Calculated properties

According to GGA-PBE, manganese phosphorus trisulfide (C2/m) ([010]–[100] shear strain: +3.6%) has a magnetic moment per atom of 0.00 μ_B/atom. At the GGA-PBEsol level, sodium manganese dioxide (P2/c) shows a magnetic moment per atom of 0.00 μ_B/atom. According to rev-vdW-DF2, VCrN₂Cl₂ (P-6m2) (remark: not the ground state) has a magnetic moment per atom of 0.75 μ_B/atom. According to r²SCAN, CuCo (P6₃/mmc) has a magnetic moment per atom of 0.92 μ_B/atom. At the r²SCAN level, FeMnSrF₇ (C2) shows a magnetic moment per atom of 0.00 μ_B/atom. At the GGA-PBEsol level, orthorhombic chromium vanadate (Cmcm) (biaxially strained by +1.6% in the (010) plane) (remark: not the ground state) shows a magnetic moment per atom of 0.50 μ_B/atom. According to GGA-PBE, PbRuBa₂O₆ (P4/mmm) has a magnetic moment per atom of 0.29 μ_B/atom. At the DFT-LDA level, SnNiPF (P4/mmm) shows a magnetic moment per atom of 0.18 μ_B/atom. According to GGA-PBE, VTiO₄ (Cm) (biaxially strained by +2.4% in the (010) plane) has a magnetic moment per atom of 0.17 μ_B/atom. At the DFT-LDA level, nickel (Fm-3m) shows a magnetic moment per atom of 0.63 μ_B/atom. Experiment gives Ni (Fm-3m) a saturation moment per atom of 0.61 μB (fcc). According to AM05, bismuth ferrite (R3c) (FM state) has a magnetic moment per atom of 0.65 μ_B/atom. In experiments on BiFeO3 (perovskite), the saturation moment per atom is 0.01 μB (in a saturating field, 5 K, weak ferromagnetism of canted antiferromagnet, epitaxial film, SQUID magnetometry). At the GGA-PBEsol level, CoNi3CuAl5 (P4mm) shows a magnetic moment per atom of 0.03 μ_B/atom.